{"compound": "bare, distorted (100) surface of cubic TaN", "system": "surface Ta atom (bonded to 5 N, and to I of the adsorbate; 0.6 Å below the adsorbate-free surface's top heavy atom; one of 2 alike) beside reacted HI (split into I (on Ta) and H (on Ta)), coverage 0.65 per nm²", "method": "r²SCAN+rVV10", "remark": "the thin slab distorts; the surface is metastable, as it has a lower form; other products may be lower", "length of the shortest tantalum–nitrogen bond [angstrom]": 2.17, "d_max(Ta–N) [angstrom]": 2.38, "d(Ta–I_ads) [angstrom]": 2.97}